- oxygen vacancy (V_O) in amorphous indium hafnium oxide with In:Hf = 5:1, averaged over sites: r2SCAN + transition-state theory (remark: a learned potential made the glass; not checked against measurements; leaves out hops that are too fast for the theory, which lowers the mean) log10(rate/s⁻¹) at T = 100 °C, vacancy migration by the lowest-barrier single hop, charge +2 4.8, log10(rate/s⁻¹) at T = 250 °C, vacancy migration by the lowest-barrier single hop, charge +2 7.0, log10(rate/s⁻¹) at T = 400 °C, vacancy migration by the lowest-barrier single hop, charge +2 8.1
- dissociation of adsorbed NbF5 into NbF4* and F* on Si-terminated NbSi2(10-12) bearing 3.3 N(CH3)2 per nm², 1.53 nm² surface supercell: optB88-vdW//rev-vdW-DF2 (remark: the same calculation in rev-vdW-DF2 missed its lab check on clean surfaces' barriers; the surface itself rearranges; an adsorbed state may be short-lived; the search may have missed a lower arrangement of the layer) reaction barrier measured from the adsorbed reactant 0.00 eV
- Si–Co–Si-terminated CoSi2(111) dosed from the pristine state to 0.9 adsorbed S per nm², reaction S(g) → S(surface), surface unit cell of 1.10 nm²: RPBE//r2SCAN+rVV10 (remark: not checked against measurements) mean energy of reaction for building up this coverage from zero -3.83 eV
- SiO2(101) (α-cristobalite, 4.9 single silanols/nm²), band of the Hf-O stretch of O bonded to Hf and Zr (mixed with the Zr-O stretch of O bonded to Hf and Zr; one mode per cell) at the reacting site after the step Zr-O-H* + HfCl4 → Zr-O-HfCl3* + HCl (earlier: ZrCl4 binds at O-H and loses Cl as HCl, then H2O replaces the grafted group's Cl with OH, releasing HCl (three times)), 1.6 nm² supercell: DFT (PBEsol) (remark: not checked against measurements; the product may have lower forms; less sure, as it couples to atoms that were held) IR band intensity per simulation cell (electric field along the surface normal) 11 km/mol
- elementary step Al(N(CH3)2)Cl2* → N(CH3)2* + AlCl2* on Ni2Al3(10-11) with Al termination: harmonic transition-state theory on optB88-vdW//rev-vdW-DF2 (remark: the same calculation in rev-vdW-DF2 missed its lab check on barriers) log10 of the forward rate coefficient in s⁻¹ at 200 °C 3.3, log10 of the forward rate coefficient in s⁻¹ at 300 °C 5.2, log10 of the forward rate coefficient in s⁻¹ at 400 °C 6.5, log10 of the reverse rate constant in s⁻¹ at 300 °C, per site at unit coverages 7.9, log10 of the reaction probability per incident gas molecule at 300 °C 0.0
- sinoite (disilicon dinitride oxide), Sc-on-Si substitution (Sc_Si), charge -1, atom: O with 1 Si at 1.59 Å and 1 Sc at 1.91 Å, 1.9 Å from the defect: PBEsol ΔSCF on r2SCAN geometries (remark: such values missed their lab check) ΔBE(O 1s) vs. defect-free bulk -2.17 eV
- O vacancy near the SiO2/Si0.75Ge0.25(110) interface, Si0.75Ge0.25 coherently strained to Si, site in the amorphous SiO2 film, 5.1 Å off interface 1, CN = 2 (Si): hybrid DFT (HSE06) (remark: one site in one model; its rebonding leaves an atom further out short of a bond; the defect moves or rebonds away from this site) net spin moment, q = +2 0.00 μB, minimum Si–Si distance across the vacancy (q = +2) 3.03 Å
- SiO2-on-silicon system with (111) substrate orientation, O atom (bonded to 2 Si at 1.63 to 1.66 Å with an angle of 137°; 3.3 Å from the defect's centre; 0.8 Å into the amorphous SiO2 from the interface) at interstitial H (charge 0; spin moment 1 μB; 2.0 Å into the amorphous SiO2 from the interface) in a stack: r2SCAN ΔSCF on HSE06 geometries (remark: atoms' shifts narrowly missed their lab check; one small model of the interface; the mean of any spin-split line; a bond of the stack has broken) ΔBE(O 1s) vs. the interior mean of defect-free amorphous SiO2 -1.11 eV
- (001) facet of CuCl2, reaction Cu* + 2 Cl* + HNMe2(g) → Cu vacancy + CuCl(NMe2)(g) + HCl(g) at a top Cu atom (originally bonded to 4 Cl), surface unit cell of 1.67 nm²: HSE06-D3(BJ)//r2SCAN+rVV10 (remark: r2SCAN+rVV10 missed its lab check on which materials etch; a lower magnetic state may exist; its electronic state is in doubt) overall ΔE per removed atom 3.81 eV
- Ag at the Σ7 (0001) twist grain boundary in hcp Ru, substituting for Ru, 2.26 solute atoms per nm²: DFT (r2SCAN) (remark: the solute changed the boundary's structure) minimum Ag-Ru internuclear distance 2.51 Å, Bader charge qB of the Ag impurity -0.10 e, expansion normal to the boundary relative to the clean boundary 0.06 Å
- amorphous In-Ga-Zn oxide (In:Ga:Zn = 1:2:1), Ga atom (bonded to 4 O; 3.27 Å from the defect) at interstitial H (charge +1; as a hydroxyl; nearest metals Ga at 2.3 Å, Ga at 2.6 Å, In at 2.7 Å, Ga at 2.8 Å and In at 3.0 Å): DFT (r2SCAN) (remark: not checked against measurements; a learned potential made the glass; without the cell's charged background, about 0.2 eV higher per unit of positive charge; with the core hole its sign may differ) ΔEB(Ga 1s, initial state) with respect to the pristine-film Ga average 0.02 eV, initial-state gallium 1s core-electron binding energy minus that of the same atom without the defect 0.07 eV
- a single Sn adatom at a B step (with a triangular microfacet) of Pt(111): transition-state theory on RPBE with PBEsol's prefactor (remark: the same calculation in r2SCAN+rVV10 missed its lab check on barriers; the program warned about an electronic state) interlayer mass-transport rate per path, hopping mechanism, downward, at 25 °C 270000 s⁻¹, interlayer mass-transport rate per path, hopping mechanism, downward, at 100 °C 6.2e+06 s⁻¹, interlayer mass-transport rate per path, hopping mechanism, downward, at 250 °C 2.1e+08 s⁻¹, interlayer mass-transport rate per path, hopping mechanism, downward, at 400 °C 1.5e+09 s⁻¹